{"formula": "trigonal Mg2Mn2Ta2O9 (magnesium manganese tantalum oxide)", "sg": "#165", "xc": "r²SCAN+U", "V_avg for complete Mg removal [V]": 3.20}